Computed values

Compound	System	Theory	Remark	Minimum segregation energy over all sites, relative to the most stable bulk Rh site (negative if bound) [eV]
Co at the Σ5 (210)[001] symmetric tilt grain boundary in fcc Rh	1.24 solute atoms per nm²	r²SCAN	this method missed its lab check	-0.26